Simulation summary

Q: What does WC give for InRhNbLi [F-43m]?
A: The CBM effective mass is 0.30 mₑ.

Q: What does DFT (PBEsol) give for Rb2HgGeSe4 [I-42m]?
A: The CBM effective mass is 0.43 mₑ.

Task: estimate the r2SCAN-L result for NbInMg$_{2}$O$_{6}$ [R3].
Answer: CBM effective mass 1.29 mₑ

Task: estimate the r2SCAN meta-GGA result for Sr$_{3}$S$_{2}$Te [P-3m1].
Answer: CBM effective mass 0.40 mₑ

Task: estimate the r2SCAN meta-GGA result for ZnMgHgS$_{3}$ [Cm].
Answer: CBM effective mass 0.17 mₑ

Q: What does r2SCAN meta-GGA give for CdMg$_{6}$O$_{7}$ [R-3m]?
A: The CBM effective mass is 0.66 mₑ.

Q: What does rVV10 give for Sn$_{2}$Ge$_{2}$SeS$_{2}$Te [Pm]?
A: The CBM effective mass is 0.39 mₑ.

Q: What does r2SCAN+D3(BJ)-ATM give for scandium aluminate [R-3]?
A: The CBM effective mass is 2.66 mₑ.

Task: estimate the r2SCAN meta-GGA result for AlAgGeSe$_{4}$ [I-4].
Answer: CBM effective mass 0.22 mₑ

Q: What does TASK give for Na2InAlSeS3 [P1]?
A: The CBM effective mass is 0.61 mₑ.

Q: What does DFT (PBEsol) give for Lu2S2Te [P-3m1]?
A: The CBM effective mass is 0.36 mₑ.

Task: estimate the HSE06 hybrid DFT result for IrRbS$_{2}$ [P-3m1].
Answer: CBM effective mass 0.43 mₑ